Compound	Symmetry	Case	Method	Remark	Largest on-site spin moment [μB]
orthorhombic Rb₂MnBr₄	Fmmm, #69	-	B1WC	-	4.480
trigonal BaRhBiO₆	P312, #149	-	AM05	-	1.002
monoclinic Cu₄CoSn₂S₇	C2, #5	-	ωB97X	not the ground state	2.554
hexagonal LaCmBr₃Cl₃	P6̄, #174	-	PBEsol	-	6.729
orthorhombic SrV₂O₅	Pmmn, #59	-	TASK	-	1.083
monoclinic CuP₂MoSe₆	C2, #5	-	HSE06	-	2.423
tetragonal NpOSe	P4/nmm, #129	under uniaxial strain of +0.8% in the [100] direction	TASK	-	3.368
trigonal Ce₂CN₂O₂	P3̄m1, #164	-	mTASK	-	0.964